Calculated properties

| formula | space group | system | method | remark | result |
|---|---|---|---|---|---|
| TaC | Fm3̄m | solute Nb atoms, chemical potentials bounded by the elemental phases or spontaneous vacancy formation, competing compounds not considered | r2SCAN | not checked against measurements | equilibrium activation energy of diffusion as an interstitial, from its most stable site (Ta-rich) 12.99 eV; equilibrium activation energy of diffusion as an interstitial, from its most stable site (C-rich) 13.62 eV |
| TiSi₂ | Cmcm | solute W atoms, chemical potentials bounded by the elemental phases or spontaneous vacancy formation, competing compounds not considered | PBEsol on r2SCAN geometries | not checked against measurements | equilibrium activation energy of diffusion as an interstitial, from its most stable site (Ti-rich) 5.67 eV; equilibrium activation energy of diffusion as an interstitial, from its most stable site (Si-rich) 6.84 eV |
| Mo3Si | Pm-3n | dissolved Pt, rich limits set by the pure elements or spontaneous vacancies, ignoring other compounds | RPBE on r2SCAN geometries | not checked against measurements; a lower, disordered structure isn't counted; this route is in doubt | equilibrium activation energy of diffusion as an interstitial, from its most stable site (Mo-rich) 7.13 eV; equilibrium activation energy of diffusion as an interstitial, from its most stable site (Si-rich) 5.90 eV |
| W₂C | P3̄1m | solute Ge atoms, chemical potentials bounded by the elemental phases or spontaneous vacancy formation, competing compounds not considered | r2SCAN | not checked against measurements | equilibrium activation energy of diffusion as an interstitial, from its most stable site (W-rich) 3.06 eV; equilibrium activation energy of diffusion as an interstitial, from its most stable site (C-rich) 3.10 eV |
| MoSi₂ | I4/mmm | solute Mg atoms, chemical potentials bounded by the elemental phases or spontaneous vacancy formation, competing compounds not considered | r2SCAN | not checked against measurements; may not be converged with the cell's size; this route is in doubt | equilibrium activation energy of diffusion as an interstitial, from its most stable site (Mo-rich) 7.21 eV; equilibrium activation energy of diffusion as an interstitial, from its most stable site (Si-rich) 6.50 eV |
| TiC | Fm3̄m | solute Ge atoms, chemical potentials bounded by the elemental phases or spontaneous vacancy formation, competing compounds not considered | r2SCAN | not checked against measurements | equilibrium activation energy of diffusion as an interstitial, from its most stable site (Ti-rich) 7.01 eV; equilibrium activation energy of diffusion as an interstitial, from its most stable site (C-rich) 6.21 eV |
| Zr | P6₃/mmc | solute Fe atoms | PBEsol on r2SCAN geometries | the same calculation in r2SCAN missed its lab check | equilibrium activation energy of diffusion as an interstitial, from its most stable site 0.36 eV |
| WC | P6̄m2 | solute Ta atoms, chemical potentials bounded by the elemental phases or spontaneous vacancy formation, competing compounds not considered | optB86b-vdW on r2SCAN geometries | not checked against measurements; this route is in doubt | equilibrium activation energy of diffusion as an interstitial, from its most stable site (W-rich) 14.96 eV; equilibrium activation energy of diffusion as an interstitial, from its most stable site (C-rich) 15.45 eV |